* monoclinic Pu2PaNa3S6 (C2/m, monoclinic): r²SCAN sizes of spin moments (with spin-orbit coupling, Pa) 0.94 μB, sizes of spin moments (with spin-orbit coupling, Pu) 4.78 μB, net spin moment (with spin-orbit coupling) 11.61 μB per formula unit
* PbPa2NpO8 (I-4m2): r²SCAN sizes of spin moments (with spin-orbit coupling, Np) 2.53 μB, net spin moment (with spin-orbit coupling) 2.86 μB per formula unit
* Al5Yb3O12 garnet: r²SCAN sizes of spin moments (with spin-orbit coupling, Yb) 0.85 μB
* hexagonal Os3Ba5O15Cl (P6_3cm, hexagonal): r²SCAN sizes of spin moments (with spin-orbit coupling, Os) 0.33 μB, net spin moment (with spin-orbit coupling) 2.91 μB per formula unit
* orthorhombic IrRhCr2 (Pmmm, orthorhombic): r²SCAN sizes of spin moments (with spin-orbit coupling, Cr) 2.77 μB
* tetragonal SnZnCo2 (P4/mmm, tetragonal): r²SCAN sizes of spin moments (with spin-orbit coupling, Co) 1.10 μB
* VPt8Zn2 (C2/m): r²SCAN sizes of spin moments (with spin-orbit coupling, V) 1.29 μB
* hexagonal AmO3H3 (P6_3/m, hexagonal): r²SCAN sizes of spin moments (with spin-orbit coupling, Am) 5.38 μB
* CeAcPa2O8 (I-4m2): r²SCAN sizes of spin moments (with spin-orbit coupling, Ce) 0.79 μB, net spin moment (with spin-orbit coupling) 0.94 μB per formula unit
* orthorhombic Au2Cu6Rh (Amm2, orthorhombic): r²SCAN sizes of spin moments (with spin-orbit coupling, Rh) 0.41 μB, net spin moment (with spin-orbit coupling) 0.39 μB per formula unit
* rhombohedral CrTi3Sn2P6O24 (R3, rhombohedral): r2SCAN+U sizes of spin moments (with spin-orbit coupling, Cr) 2.39 μB, net spin moment (with spin-orbit coupling) 4.00 μB per formula unit
* CrNiIr6 (P4/mmm): r²SCAN sizes of spin moments (with spin-orbit coupling, Cr) 2.24 μB, sizes of spin moments (with spin-orbit coupling, Ni) 0.86 μB, sizes of spin moments (with spin-orbit coupling, Ir) 0.35 μB, net spin moment (with spin-orbit coupling) 0.66 μB per formula unit
* rhombohedral UHI2 (R3m, rhombohedral): r2SCAN+rVV10 sizes of spin moments (with spin-orbit coupling, U) 2.24 μB
* Hf2FeCoIr2Al2 (P-4m2): r²SCAN sizes of spin moments (with spin-orbit coupling, Co) 1.41 μB
* hexagonal IrFe2Ba3O9 (P6_3mc, hexagonal): r2SCAN+U sizes of spin moments (with spin-orbit coupling, Fe) 3.80 μB, sizes of spin moments (with spin-orbit coupling, Ir) 1.06 μB, net spin moment (with spin-orbit coupling) 2.84 μB per formula unit
* monoclinic VCrTe4 (C2/m, monoclinic): r2SCAN+rVV10 sizes of spin moments (with spin-orbit coupling, Cr) 2.98 μB, sizes of spin moments (with spin-orbit coupling, V) 1.63 μB, sizes of spin moments (with spin-orbit coupling, Te) 0.17 μB, net spin moment (with spin-orbit coupling) 3.92 μB per formula unit